DFT results

Formula & Space group & Functional & Result \\
\hline
PdRhO2 delafossite & - & DFT (r2SCAN) & interband ε2 (0.5 eV) 0.01; interband ε2 (0.75 eV) 1.2; interband ε2 (1 eV) 5.3; interband ε2 (1.25 eV) 11; interband ε2 (1.5 eV) 17; interband ε2 (2 eV) 10 \\
Mg2Ni3Al & P63/mmc & DFT (r2SCAN) & interband ε2 (0.5 eV) 66; interband ε2 (0.75 eV) 53; interband ε2 (1 eV) 39; interband ε2 (1.25 eV) 30; interband ε2 (1.5 eV) 23; interband ε2 (2 eV) 16 \\
CaAl2Sn2 & #164 & DFT (r2SCAN) & interband ε2 (3 eV) 26; interband ε2 (5 eV) 6.0 \\
3R-lithium titanium disulfide & #166 & DFT (r2SCAN) & interband ε2 (0.5 eV) 24; interband ε2 (0.75 eV) 8.3; interband ε2 (1 eV) 6.5; interband ε2 (1.25 eV) 1.8; interband ε2 (1.5 eV) 0.49; interband ε2 (2 eV) 0.66 \\
Mg6PdZn5 & #10 & DFT (r2SCAN) & interband ε2 (0.5 eV) 133; interband ε2 (0.75 eV) 80; interband ε2 (1 eV) 55; interband ε2 (1.25 eV) 50; interband ε2 (1.5 eV) 33; interband ε2 (2 eV) 14 \\
Y6Ag2Zn & Immm & DFT (r2SCAN) & interband ε2 (0.5 eV) 69; interband ε2 (0.75 eV) 46; interband ε2 (1 eV) 33; interband ε2 (1.25 eV) 27; interband ε2 (1.5 eV) 25; interband ε2 (2 eV) 16 \\
V2Ir2Pd & #127 & DFT (r2SCAN) & interband ε2 (0.5 eV) 75; interband ε2 (0.75 eV) 70; interband ε2 (1 eV) 39; interband ε2 (1.25 eV) 32; interband ε2 (1.5 eV) 31; interband ε2 (2 eV) 34 \\
Ca2PdP2 & #12 & DFT (r2SCAN) & interband ε2 (3 eV) 11; interband ε2 (5 eV) 7.0 \\
Sr2Cu4InGe3 & #115 & DFT (r2SCAN) & interband ε2 (3 eV) 8.6; interband ε2 (5 eV) 7.0 \\
Zr2WRu5B2 & P4/mbm & DFT (r2SCAN) & interband ε2 (3 eV) 28; interband ε2 (5 eV) 15 \\
TaNi2Te3 & P21/m & r2SCAN+rVV10 & interband ε2 (0.5 eV) 23; interband ε2 (0.75 eV) 12; interband ε2 (1 eV) 9.4; interband ε2 (1.25 eV) 9.3; interband ε2 (1.5 eV) 10; interband ε2 (2 eV) 14 \\
Pd8SnAs2 & #12 & DFT (r2SCAN) & interband ε2 (0.5 eV) 58; interband ε2 (0.75 eV) 42; interband ε2 (1 eV) 34; interband ε2 (1.25 eV) 27; interband ε2 (1.5 eV) 24; interband ε2 (2 eV) 18 \\